{"formula": "SiMe2(NMe2)2 adsorbed on TiN(111), with a full layer of O in the places of the next N", "case": "coverage 1.08 per nm², intact", "xc": "r2SCAN+rVV10", "remark": "an idealized termination; a bond of the surface opens", "shortest adsorbate–surface N–Ti distance [Å]": 2.27, "largest change in Si–N bond distance upon adsorption [Å]": 0.049, "largest change in C–N bond distance upon adsorption [Å]": 0.040, "largest change in Si–C bond distance upon adsorption [Å]": -0.020}
{"formula": "zinc-blende InP", "sg": "F-43m", "case": "vacancy of P, net spin 0 μB at charge +3 and 1 μB at charge +2", "xc": "HSE06 hybrid DFT", "remark": "one charge is never the lowest (negative U); such energies were too low in their lab check", "vertical emission energy for radiative electron capture at charge state +3 [eV]": 0.43, "vertical absorption energy for exciting a valence band electron to the defect at charge +3 [eV]": 0.92}
{"formula": "AbA-BcB-AbA-BcB-AbA-stacked 5-layer WS2", "case": "sites lettered from the bottom, anions in capitals", "xc": "r2SCAN+rVV10", "remark": "not checked against measurements", "ΔV (electrostatic potential averaged over atomic sites, layer 5 − layer 4, counted from the bottom) [mV]": 46.0, "upward e⁻ transfer (layer 4 → layer 5) [×10¹² cm⁻²]": -1.65}
{"formula": "wurtzite-structure ZnO with 41.7% of its cation sites occupied by Be", "case": "stress-free, one quasi-random Zn28Be20O48 cell, single domain", "xc": "r2SCAN meta-GGA", "remark": "not checked against measurements", "elastic tensor component C11 [GPa]": 262, "elastic tensor component C12 [GPa]": 127, "elastic tensor component C13 [GPa]": 115, "elastic tensor component C33 [GPa]": 273, "elastic tensor component C44 [GPa]": 62}